HSE06 gives NbHf$_{3}$CN$_{3}$ (Immm, no. 71) a theoretical energy gap of 0.00 eV.
r²SCAN predicts that alpha-sodium tetrahydroborate (F$\bar{4}$3m, no. 216) has a theoretical energy gap of 6.97 eV.